Compound & System & Method & Remark & Result \\
\hline
gas-phase dissociative electron attachment e⁻ + ZrF3(NMe2) → ZrF3⁻ + NMe2 & - & B2GP-PLYP-D3(BJ)//ωB97X-D3(BJ) & not checked against measurements & thermochemical threshold energy at 0 K 2.95 eV \\
atomically adsorbed iodine on the Si termination of tetragonal MoSi$_{2}$(112) after preadsorption of 16.9 Si atoms per nm² & supercell area of 1.24 nm² & optB88-vdW//rev-vdW-DF2 & the same calculation in rev-vdW-DF2 missed its lab check on clean surfaces; the surface itself rearranges; the layer rearranges into a lower form than its reference; the layer has a lower arrangement that the search missed & adsorption energy (negative if bound) -2.77 eV; change in adsorption energy from the clean surface (positive if weaker) -0.04 eV \\
the gas-phase ion-pair formation e⁻ + CHF2Br → CHFBr⁺ + F⁻ + e⁻ & - & ωB97M-V//ωB97X-D3(BJ) & not checked against measurements & thermochemical threshold energy at 0 K 9.96 eV \\
Al(C$_{2}$H$_{5}$)$_{3}$(ads) → Al(C$_{2}$H$_{5}$)$_{2}$(ads) + C$_{2}$H$_{5}$(ads) on mixed-terminated (Al/Ni) NiAl(110) & - & RPBE//rev-vdW-DF2 & - & energy of the transition state relative to the gas-phase reactant 0.42 eV \\
solid Sn4(C5H2F6O4)2 (C5H2F6O4 has SMILES [O-]C([O-])(CC([O-])([O-])C(F)(F)F)C(F)(F)F) & molecular crystal, space group I41/a, 2 formula units per primitive cell & r²SCAN+rVV10//rev-vdW-DF2 & the same calculation in rev-vdW-DF2 missed its lab check on differences between like compounds & static sublimation energy (no vibrations) 155.9 kJ/mol; sublimation enthalpy at 298 K (estimated as the static energy minus 2RT) 150.9 kJ/mol \\
V_O in low-density a-InGaZnO$_{4}$ (4.75 g/cm³) & 168-atom cell, configuration 3 & HSE06 (relaxed in HSE06) & a learned potential made the glass; not checked against measurements & long-range migration barrier from the deepest site (charge +2) 1.64 eV \\
gas-phase reaction SiI3N(C(CH3)(NCH(CH3)2))(CH(CH3)2) → SiI2N(C(CH3)(NCH(CH3)2))(CH(CH3)2) + I & - & ωB97M(2)//PBE0-D3(BJ) & - & reaction enthalpy at 298 K 257.1 kJ/mol \\
gas-phase dissociation GaMe2(OMe)⁻ → GaMe(OMe) + CH3⁻ & - & ωB97M-V//ωB97X-D3(BJ) & not checked against measurements; the ion is at best metastable & dissociation energy at 0 K 3.11 eV \\
O vacancy with added N near the amorphous HfO$_{2}$/amorphous In$_{2}$O$_{3}$ interface & 1.0 Å from interface 1 on the amorphous HfO$_{2}$ side & HSE06 & one site in one model; a metastable level; this method missed its lab check & transition level above valence band of amorphous In2O3 (+1/0) 1.74 eV; transition level above valence band of amorphous In2O3 (0/-1) 1.53 eV \\
dissociation of Ta(NH)Cl$_{2}$* into Ta(NH)Cl* and Cl* on N-terminated ε-TaN(10$\bar{1}$1) & - & rev-vdW-DF2 & this method missed its lab check; the barrier may be far too high, as the path may not begin at the reactant's lowest pose & activation barrier from the adsorbed reactant 0.62 eV \\
TiO$_{2}$ with a rutile-type crystal structure & (111) film at +3% biaxial strain, space group Cc, the ideal rutile cell's axes a ≤ b & PBEsol & not checked against measurements & lattice constant a 4.692 Å; lattice constant b 4.692 Å; lattice constant c 2.940 Å; volume per formula unit 32.33 Å³; largest deviation of a cell angle from 90° 1.8 degrees \\
α-cristobalite SiO2(101) with 4.9 single silanols per nm² & loss peak (mostly the rock of CH3 bonded to N) in the infrared difference spectrum (after less before, reacting groups only, field normal to the surface, 20 cm-1 line width) of the step O-Hf(C5H5)(NMe2)2* → O-HfH(C5H5)(NMe2)* + MeN=CH2 (earlier: HfCp(NMe2)3 binds at O-H and loses NMe2 as HNMe2), 1.6 nm² cell & r²SCAN+rVV10 & not checked against measurements; the product may have lower forms & infrared intensity lost (per cell, as that of one line of the same height) 22 km/mol \\